DFT results

Compound  Symmetry  System  Functional  Remark  Computed bandgap [eV]  measured
Ge1 Pd3  Pm-3m, cubic  -  mTASK  -  0.0  -
La1 Pt2 Sc1 Zn1  I-4m2, tetragonal  ε_biax = +3% in the (001) plane, all other strains zero  HSEsol  -  0.0  -
Al2 Fe1 Mn1  P4/mmm, tetragonal  +2% (100) biaxial strain  MN12-SX  -  0.0  -
C4 Mo3 N2 Ti3  P4mm, tetragonal  in the Ti₃Ta₃C₄N₂ lattice  HISS  -  0.0  -
B1 AlN  -  -0.5% (111) biaxial strain  HSE06  -  6.2  unstrained AlN (2H wurtzite, P63mc): band gap = 6.3 eV (direct)
Cu1 Hf1 Sn1  P6₃mc, hexagonal  -  HSE06  -  0.0  -
As1 Na2 P1 S4  P1, triclinic  uniaxially strained by +2% along [001]  LDA  doubtful: the k-points may have missed a band edge, or a crossing of bands  1.2  -
Nb1 Pt2  I4/mmm, tetragonal  -  GAM  -  0.0  -
Al2 Ca1 O4  P2₁/m, monoclinic  -  HSE06  -  6.9  -
Ir1 Pt1 Ta1 Zn1  I-4m2, tetragonal  -  HSE06  -  0.0  -
ZnGeO3  Amm2  -  r²SCANh  -  2.9  -
Al2PAs  P-4m2  +1.2% uniaxial strain along [001]  HSE06  -  1.9  -